Calculated properties

compound; case; theory; remark; result
In-Ga-Zn oxide (amorphous, 1:4:1 metal atomic ratio); "Ga atom (bonded to 5 O; 2.33 Å from the defect) at interstitial H (charge -1; as a hydroxyl; nearest metals Zn at 2.3 Å, Ga at 2.3 Å, In at 2.5 Å, Ga at 2.8 Å and Ga at 3.0 Å)"; LAK on r2SCAN geometries; "such values missed their lab check; a learned potential made the glass; metals trap two of the electrons, and in HSE06 such forms are almost never as stable as charge +1"; ⁷¹Ga QCC (C_Q) 23.0 MHz
In-Ga-Zn oxide (amorphous, 2:3:1 metal atomic ratio); "Ga atom (bonded to 4 O; 3.96 Å from the defect) at interstitial H (charge -1; as a hydroxyl; nearest metals Ga at 2.6 Å, Ga at 2.6 Å, Ga at 2.8 Å, Ga at 3.4 Å and Zn at 3.4 Å)"; LAK on r2SCAN geometries; "such values missed their lab check; a learned potential made the glass; it may ionize in a larger cell; metals trap two of the electrons, and in HSE06 such forms are almost never as stable as charge +1"; ⁷¹Ga QCC (C_Q) 17.1 MHz
a-In-Ga-O (cation ratio In:Ga = 1:2); Ga atom (bonded to 5 O at 1.85 to 2.06 Å) (the higher in coupling of 2 such), no defects, quench #5; LAK on r2SCAN geometries; "such values missed their lab check; a learned potential made the glass"; ⁷¹Ga QCC (C_Q) 11.4 MHz
a-Ga-Zn-O (cation ratio Ga:Zn = 2:1); "Ga atom (bonded to 4 O; 3.07 Å from the defect) at interstitial H (charge -1; as a hydroxyl; nearest metals Ga at 2.5 Å, Ga at 2.7 Å, Ga at 3.1 Å, Ga at 3.3 Å and Ga at 3.3 Å)"; DFT-r2SCAN; "such values missed their lab check; a learned potential made the glass; metals trap two of the electrons; includes a lasting rearrangement of the glass"; "⁷¹Ga QCC (C_Q) 15.4 MHz; asymmetry parameter η of the electric field gradient tensor 0.56"
a-In-Ga-O (cation ratio In:Ga = 1:5); "Ga atom (bonded to 4 O; 3.91 Å from the defect) at interstitial H (charge -1; as H on metal; nearest metals Ga at 1.5 Å, Ga at 2.6 Å, Ga at 2.7 Å, In at 2.8 Å and Ga at 3.1 Å)"; DFT-r2SCAN; "such values missed their lab check; a learned potential made the glass; usually not the lowest form at this charge; includes a lasting rearrangement of the glass"; "⁷¹Ga QCC (C_Q) 31.4 MHz; asymmetry parameter η of the electric field gradient tensor 0.62"
In-Ga-Zn oxide (amorphous, 1:2:1 metal atomic ratio); "Ga atom (bonded to 5 O; 2.79 Å from the defect) at interstitial H (charge -1; as a hydroxyl; nearest metals Ga at 2.5 Å, Ga at 2.5 Å, Ga at 2.8 Å, In at 2.8 Å and In at 3.0 Å)"; HSE06 on r2SCAN geometries; "such values missed their lab check; a learned potential made the glass; it may ionize in a larger cell; metals trap two of the electrons, and in HSE06 such forms are almost never as stable as charge +1; includes a lasting rearrangement of the glass; the sign means little, as η is near 1"; ⁷¹Ga QCC (C_Q) -38.2 MHz
a-Ga-Zn-O (cation ratio Ga:Zn = 5:1); Ga atom (bonded to 4 O at 1.81 to 1.95 Å), no defects, quench #7; r2SCAN with semicore states; "such values missed their lab check; a learned potential made the glass"; ⁷¹Ga QCC (C_Q) 30.6 MHz
amorphous In-Ga-Zn oxide (In:Ga:Zn = 2:1:2); "Ga atom (bonded to 4 O; 3.24 Å from the defect) at an O vacancy with one H 3.5 Å away (charge -1; as H on metal; the missing O was bonded to 1 In, 1 Ga and 1 Zn; the metals nearest to the vacant site are Zn at 1.7 Å, In at 1.9 Å, In at 2.4 Å, Zn at 3.3 Å and In at 3.4 Å)"; DFT-r2SCAN; "such values missed their lab check; a learned potential made the glass; it may ionize in a larger cell; metals trap two of the electrons, and in HSE06 such forms are almost never as stable as charge +1"; "⁷¹Ga QCC (C_Q) -12.9 MHz; asymmetry parameter η of the electric field gradient tensor 0.82"
a-In-Ga-O (cation ratio In:Ga = 1:1); "Ga atom (bonded to 4 O; 3.45 Å from the defect) at two interstitial H from a split H2 (charge 0; as one H on metal and a hydroxyl; the metals nearest to either H are In at 1.8 Å, Ga at 2.3 Å, In at 2.7 Å, In at 2.7 Å and In at 2.8 Å)"; HSE06 on r2SCAN geometries; "such values missed their lab check; a learned potential made the glass"; ⁷¹Ga QCC (C_Q) 15.4 MHz
amorphous InGaZnO₄ quenched at 3 K/ps; "Ga atom (bonded to 4 O; 3.79 Å from the defect) at an O vacancy with one H 3.6 Å away (charge -1; as H on metal; the missing O was bonded to 2 In and 1 Zn; the metals nearest to the vacant site are Zn at 1.4 Å, Ga at 1.5 Å, In at 2.4 Å, Zn at 2.9 Å and Zn at 3.5 Å)"; HSE06 on r2SCAN geometries; "such values missed their lab check; a learned potential made the glass; metals trap two of the electrons, and in HSE06 such forms are almost never as stable as charge +1"; ⁷¹Ga QCC (C_Q) 12.9 MHz
In-Ga-Zn oxide (amorphous, 1:3:2 metal atomic ratio); "Ga atom (bonded to 4 O; 3.65 Å from the defect) at interstitial H (charge -1; as a hydroxyl; nearest metals Zn at 2.7 Å, Ga at 2.7 Å, Ga at 2.9 Å, In at 2.9 Å and Ga at 3.2 Å)"; HSE06 on r2SCAN geometries; "such values missed their lab check; a learned potential made the glass; metals trap two of the electrons, and in HSE06 such forms are almost never as stable as charge +1"; ⁷¹Ga QCC (C_Q) 20.5 MHz
a-In-Ga-O (cation ratio In:Ga = 2:1); Ga atom (bonded to 6 O at 1.91 to 2.08 Å), no defects, quench #5; r2SCAN with semicore states; "such values missed their lab check; a learned potential made the glass"; ⁷¹Ga QCC (C_Q) 12.8 MHz
In-Ga-Zn oxide (amorphous, 3:2:1 metal atomic ratio); "Ga atom (bonded to 4 O; 3.48 Å from the defect) at an O vacancy holding one H (charge -1; as H on metal; the missing O was bonded to 1 In, 2 Ga and 1 Zn; nearest metals Ga at 1.8 Å, In at 1.9 Å, Ga at 2.3 Å, Zn at 2.3 Å and Ga at 3.5 Å)"; HSE06 on r2SCAN geometries; "such values missed their lab check; a learned potential made the glass; metals trap two of the electrons, and in HSE06 such forms are almost never as stable as charge +1"; ⁷¹Ga QCC (C_Q) -12.1 MHz
In-Ga-Zn oxide (amorphous, 1:1:2 metal atomic ratio); "Ga atom (bonded to 4 O; 2.70 Å from the defect) at an O vacancy (charge +2; the missing O was bonded to 1 In and 2 Ga; nearest metals Ga at 1.8 Å, In at 2.4 Å, Ga at 2.7 Å, Ga at 3.2 Å and In at 3.6 Å)"; HSE06 on r2SCAN geometries; "such values missed their lab check; a learned potential made the glass"; ⁷¹Ga QCC (C_Q) 20.8 MHz
amorphous Ga-Zn oxide (Ga:Zn = 1:1); Ga atom (bonded to 4 O at 1.82 to 1.88 Å) (the 3rd highest in coupling of 3 such), defect-free, quenched sample 4; LAK on r2SCAN geometries; "such values missed their lab check; a learned potential made the glass; the sign means little, as η is near 1"; ⁷¹Ga QCC (C_Q) 9.6 MHz
amorphous Ga₂O₃ (a-Ga₂O₃); Ga atom (bonded to 4 O at 1.77 to 1.87 Å), no defects, quench #8; LAK on r2SCAN geometries; "such values missed their lab check; a learned potential made the glass"; ⁷¹Ga QCC (C_Q) 22.1 MHz
a-Ga-Zn-O (cation ratio Ga:Zn = 1:2); "Ga atom (bonded to 4 O; 3.80 Å from the defect) (the lower in coupling of 2 such) at an O vacancy with one H 3.9 Å away (charge -1; as H on metal; the missing O was bonded to 4 Zn; the metals nearest to the vacant site are Zn at 1.6 Å, Zn at 1.8 Å, Zn at 1.9 Å, Zn at 2.1 Å and Zn at 2.9 Å)"; HSE06 on r2SCAN geometries; "such values missed their lab check; a learned potential made the glass; it may ionize in a larger cell; metals trap two of the electrons, and in HSE06 such forms are almost never as stable as charge +1"; ⁷¹Ga QCC (C_Q) -11.8 MHz
amorphous In-Ga-Zn oxide (In:Ga:Zn = 3:1:1); Ga atom (bonded to 5 O at 1.85 to 2.00 Å), defect-free, quenched sample 7; LAK on r2SCAN geometries; "such values missed their lab check; a learned potential made the glass"; ⁷¹Ga QCC (C_Q) -24.8 MHz
In-Ga-Zn oxide (amorphous, 2:1:1 metal atomic ratio); "Ga atom (bonded to 4 O; 3.69 Å from the defect) at an O vacancy with one H 2.3 Å away (charge -1; as H on metal; the missing O was bonded to 1 In, 1 Ga and 1 Zn; the metals nearest to the vacant site are Ga at 1.6 Å, In at 1.8 Å, Zn at 2.6 Å, Zn at 2.9 Å and Ga at 3.4 Å)"; HSE06 on r2SCAN geometries; "such values missed their lab check; a learned potential made the glass; metals trap two of the electrons, and in HSE06 such forms are almost never as stable as charge +1"; ⁷¹Ga QCC (C_Q) 23.7 MHz